| crystal | system | functional | remark | result |
|---|---|---|---|---|
| a-InGaZnO4 cooled at a rate of 3 × 10¹² K/s | nearest metal to an H on metal at an O vacancy holding one H (charge -1; with two electrons trapped on metals) | r2SCAN | such values missed their lab check, which had only other elements; a learned potential made the glass; some sites may ionize in a larger cell; most sites are probably less stable than at charge +1 | mean magnitude of the ¹¹⁵In quadrupolar coupling constant C_Q over 6 sites where that atom is In 281 MHz; ¹¹⁵In quadrupole coupling e²qQ/h (C_Q), smallest magnitude among 6 sites occupied by In 169 MHz; unsigned quadrupolar coupling C_Q of the ¹¹⁵In nucleus, greatest value among 6 sites where the species is In 355 MHz; 1σ spread in the magnitude of C_Q(¹¹⁵In) across 6 In sites 68 MHz |
| amorphous In-Ga oxide (In:Ga = 2:1) | metal with a share of the trapped electrons at interstitial H (charge -1; with two electrons trapped on metals) | HSE06 on r2SCAN geometries | such values missed their lab check, which had only other elements; a learned potential made the glass; some sites may ionize in a larger cell; some sites aren't minima in HSE06; some sites include a lasting rearrangement of the glass; most sites are probably less stable than at charge +1 | mean absolute nuclear quadrupole coupling constant C_Q of indium-115 across the 12 sites with 5 bonded oxygen neighbours 249 MHz |
| non-crystalline In–Ga–Zn oxide with [In]:[Ga]:[Zn] = 2:3:1 | nearest metal to an H on metal at an O vacancy holding two H (charge 0) | r2SCAN | such values missed their lab check, which had only other elements; a learned potential made the glass; some sites include a lasting rearrangement of the glass | mean magnitude of the ¹¹⁵In quadrupolar coupling constant C_Q over 5 sites where that atom is In 236 MHz; ¹¹⁵In quadrupole coupling e²qQ/h (C_Q), smallest magnitude among 5 sites occupied by In 136 MHz; unsigned quadrupolar coupling C_Q of the ¹¹⁵In nucleus, greatest value among 5 sites where the species is In 309 MHz; 1σ spread in the magnitude of C_Q(¹¹⁵In) across 5 In sites 66 MHz |
| In-Zn-O in the amorphous phase (In:Zn at. ratio 1:1) | metal atom (of those within 4 Å) whose 1s level changes most at interstitial H (charge +1) | LAK on r2SCAN geometries | such values missed their lab check, which had only other elements; a learned potential made the glass; some sites include a lasting rearrangement of the glass | mean magnitude of the ¹¹⁵In quadrupolar coupling constant C_Q over 14 sites where that atom is In 204 MHz; ¹¹⁵In quadrupole coupling e²qQ/h (C_Q), smallest magnitude among 14 sites occupied by In 56 MHz; unsigned quadrupolar coupling C_Q of the ¹¹⁵In nucleus, greatest value among 14 sites where the species is In 318 MHz; 1σ spread in the magnitude of C_Q(¹¹⁵In) across 14 In sites 82 MHz; mean absolute nuclear quadrupole coupling constant C_Q of indium-115 across the 5 sites with 5 bonded oxygen neighbours 242 MHz; mean absolute nuclear quadrupole coupling constant C_Q of indium-115 across the 8 sites with 6 bonded oxygen neighbours 173 MHz |
| non-crystalline In–Ga–Zn oxide with [In]:[Ga]:[Zn] = 5:1:3 | nearest metal to an H on metal at an O vacancy holding two H (charge 0) | HSE06 on r2SCAN geometries | such values missed their lab check, which had only other elements; a learned potential made the glass; some sites include a lasting rearrangement of the glass | mean magnitude of the ¹¹⁵In quadrupolar coupling constant C_Q over 8 sites where that atom is In 272 MHz; ¹¹⁵In quadrupole coupling e²qQ/h (C_Q), smallest magnitude among 8 sites occupied by In 165 MHz; unsigned quadrupolar coupling C_Q of the ¹¹⁵In nucleus, greatest value among 8 sites where the species is In 462 MHz; 1σ spread in the magnitude of C_Q(¹¹⁵In) across 8 In sites 105 MHz; mean magnitude of the nuclear quadrupole coupling constant C_Q of ¹¹⁵In over the 4 sites bonded to 4 O and 1 H 215 MHz; mean magnitude of the nuclear quadrupole coupling constant C_Q of ¹¹⁵In over the 3 sites bonded to 5 O and 1 H 285 MHz |
| non-crystalline In–Ga–Zn oxide with [In]:[Ga]:[Zn] = 5:1:6 | metal with a share of the trapped electrons at interstitial H (charge -1; with two electrons trapped on metals) | r2SCAN | such values missed their lab check, which had only other elements; a learned potential made the glass; most sites may ionize in a larger cell; some sites aren't minima in HSE06; most sites include a lasting rearrangement of the glass; most sites are probably less stable than at charge +1 | mean magnitude of the ¹¹⁵In quadrupolar coupling constant C_Q over 34 sites where that atom is In 290 MHz; ¹¹⁵In quadrupole coupling e²qQ/h (C_Q), smallest magnitude among 34 sites occupied by In 73 MHz; unsigned quadrupolar coupling C_Q of the ¹¹⁵In nucleus, greatest value among 34 sites where the species is In 528 MHz; 1σ spread in the magnitude of C_Q(¹¹⁵In) across 34 In sites 87 MHz; mean absolute nuclear quadrupole coupling constant C_Q of indium-115 across the 13 sites with 3 bonded oxygen neighbours 301 MHz; mean absolute nuclear quadrupole coupling constant C_Q of indium-115 across the 15 sites with 4 bonded oxygen neighbours 287 MHz |
| In-Zn-O in the amorphous phase (In:Zn at. ratio 5:1) | metal with a share of the trapped electrons at an O vacancy (charge 0) | r2SCAN | such values missed their lab check, which had only other elements; a learned potential made the glass; most sites may ionize in a larger cell; some sites aren't minima in HSE06; some sites include a lasting rearrangement of the glass | mean magnitude of the ¹¹⁵In quadrupolar coupling constant C_Q over 33 sites where that atom is In 212 MHz; ¹¹⁵In quadrupole coupling e²qQ/h (C_Q), smallest magnitude among 33 sites occupied by In 79 MHz; unsigned quadrupolar coupling C_Q of the ¹¹⁵In nucleus, greatest value among 33 sites where the species is In 452 MHz; 1σ spread in the magnitude of C_Q(¹¹⁵In) across 33 In sites 81 MHz; mean absolute nuclear quadrupole coupling constant C_Q of indium-115 across the 9 sites with 3 bonded oxygen neighbours 248 MHz; mean absolute nuclear quadrupole coupling constant C_Q of indium-115 across the 17 sites with 4 bonded oxygen neighbours 191 MHz |